Calculations on the TeO$_2$/WSeTe vdW heterojunction with r²SCAN+rVV10 yield an adhesion energy of 16.2 meV Å⁻², a d$_{int}$ of 3.34 Å and an interface dipole of -0.0213 eV.

Calculations on Imma Zn2SnO4(001) [spinel (100)] on P-4m2 AlInP2(100) [zincblende (110)] with r²SCAN+rVV10 yield a work of separation of 1.74 J/m^2, a shortest distance across the interface of 1.76 Å and an interface dipole of -1.16 eV.

With r²SCAN+rVV10, we obtain for trigonal La$_2$O$_2$Se (0001) grown on trigonal La$_2$O$_3$ (0001) a work of separation of 1.88 J/m^2, a shortest distance across the interface of 2.45 Å and an interface dipole of 0.121 eV.

With a dielectric-dependent hybrid with spin–orbit coupling, we obtain for β-AlIn0.5Ga0.5O3/β-Al0.75In0.5Ga0.75O3 on β-Ga2O3(−201) (remark: this method failed a lab check: barrier for holes) a barrier height for holes going from β-AlIn$_{0.5}$Ga$_{0.5}$O$_3$ to β-Al$_{0.75}$In$_{0.5}$Ga$_{0.75}$O$_3$ of -0.0670 eV.